DFT results

InLiP2O6 (space group C2, #5)
functional: LDA
remark: doubtful: it includes the strain energy of another functional's geometry
formation enthalpy: -2.1 eV atom⁻¹

ZnSc2S2Se2 (space group Cmm2, #35)
functional: SevenNet-0+D3(BJ) (machine-learned potential)
formation enthalpy: -1.3 eV atom⁻¹

GeTi3C3Sn (space group P3m1)
functional: PET-OMat-S (machine-learned potential)
remark: doubtful: it includes the strain energy of another functional's geometry
formation enthalpy: 0.0 eV atom⁻¹

Sn2CSi5 (space group Cmm2, #35)
functional: PBEsol
formation enthalpy: 0.3 eV atom⁻¹

Y2FeAl3 (space group R-3m)
functional: PET-OMat-S (machine-learned potential)
formation enthalpy: -0.4 eV atom⁻¹

willemite-II Si3N4
functional: revPBE+D3(BJ)
formation enthalpy: -1.2 eV atom⁻¹
expt.: Si3N4 (β, P63): formation enthalpy = -852 kJ/mol, or -1.261 eV/atom

Co2FeIn (space group P4/mmm, #123)
functional: PBEsol
formation enthalpy: 0.0 eV atom⁻¹

Y2GeSiO7 (space group Cm)
functional: MACE-MPA-0 (machine-learned potential)
formation enthalpy: -3.1 eV atom⁻¹

In3GaSb4 (space group R3m)
functional: PBEsol
formation enthalpy: -0.1 eV atom⁻¹

InC (space group Fm-3m)
functional: PET-OMat-S (machine-learned potential)
formation enthalpy: 1.4 eV atom⁻¹

NaLaAl2As2 (space group Pm, #6)
functional: PET-OMAD-S (machine-learned potential)
formation enthalpy: -0.5 eV atom⁻¹

TiMo (space group R-3m, #166)
functional: r2SCAN
formation enthalpy: 0.2 eV atom⁻¹

GeSbSe (space group Pnna, #52)
functional: PET-OMAD-S+D3(BJ) (machine-learned potential)
formation enthalpy: -0.1 eV atom⁻¹

GaB4As5 (space group R3m, #160)
functional: rev-vdW-DF2
formation enthalpy: 0.1 eV atom⁻¹

RuMo2Si6 (space group P-3m1, #164)
functional: PBEsol
formation enthalpy: -0.2 eV atom⁻¹

Ti2NbMoS8 (space group P3m1, #156)
functional: PBE
remark: doubtful: it includes the strain energy of another functional's geometry
formation enthalpy: -1.1 eV atom⁻¹

Ga3Al2Sb4As (space group R3m, #160)
functional: r2SCAN+SOC
remark: doubtful: it includes the strain energy of another functional's geometry
formation enthalpy: -0.3 eV atom⁻¹

LaNbO4 (space group P-4m2)
functional: AM05
formation enthalpy: -2.8 eV atom⁻¹

TaMoGe2Si2 (space group Amm2, #38)
functional: r2SCAN
remark: doubtful: it includes the strain energy of another functional's geometry
formation enthalpy: -0.2 eV atom⁻¹

Au9Ag2PdIn3 (space group P3m1, #156)
functional: PBEsol
remark: doubtful: it includes the strain energy of another functional's geometry
formation enthalpy: 0.0 eV atom⁻¹

AsTaO4 (space group Pmn2_1, #31)
functional: SevenNet-l3i5 (machine-learned potential)
formation enthalpy: -2.0 eV atom⁻¹

BiSbS3, nanosheet
functional: PBEsol
formation enthalpy: -0.3 eV atom⁻¹

Pr4CoCd (space group F-43m, #216)
functional: PBE
formation enthalpy: -0.2 eV atom⁻¹

CdSbInS4 (space group I-4)
functional: PET-OMAD-S (machine-learned potential)
formation enthalpy: -0.3 eV atom⁻¹

PdRuGe (space group P6_3/mmc, #194)
functional: MACE-MPA-0 (machine-learned potential)
formation enthalpy: -0.1 eV atom⁻¹

BeGeBi2 (space group R3m, #160)
functional: LDA
formation enthalpy: 0.3 eV atom⁻¹

Li4Ti2SnSiO10 (space group P-4m2, #115)
functional: PBEsol
formation enthalpy: -2.5 eV atom⁻¹

YAgSe2 (space group P2_12_12_1, #19)
functional: PBEsol
formation enthalpy: -1.2 eV atom⁻¹

Pt2PdCoSi4 (space group Pm)
functional: PBEsol
formation enthalpy: -0.7 eV atom⁻¹

TlPbBr3 (space group Pm-3m, #221)
functional: revPBE+D3(BJ)
formation enthalpy: -1.1 eV atom⁻¹

Nb4As3P (space group P1), P1 order with 50% unlike pairs
functional: vdW-DF-cx
remark: doubtful: it includes the strain energy of another functional's geometry
formation enthalpy: -0.8 eV atom⁻¹

Re2VS4Se2, sheet
functional: PBE
remark: doubtful: it includes the strain energy of another functional's geometry
formation enthalpy: -0.5 eV atom⁻¹